Calculated properties

We ran transition-state theory on r²SCAN+rVV10 (no better than guessing on published processes) on the initial uptake of bis(ethylcyclopentadienyl)ruthenium after the inhibitor bis(dimethylamino)dimethylsilane (100 Pa; a layer with a one-molecule gap in each cell wherever it stays) on bare Ru(0001) versus AlN(0001), with NH2 on three in four of the top Al atoms and NH3 on the rest (precursor at 10 Pa) (remark: this method missed its lab check on sticking probabilities; first steps on ideal surfaces, not a film's selectivity; this approach missed its lab check on selectivity; uptake on AlN may be too low; uptake on Ru(0001) may be too high) and found that its log10 of the uptake rate on Ru(0001) over that on AlN (150 °C) is 36.6, its log10 of the uptake rate on Ru(0001) over that on AlN (250 °C) is 30.5 and its log10 of the uptake rate on Ru(0001) over that on AlN (350 °C) is 26.2.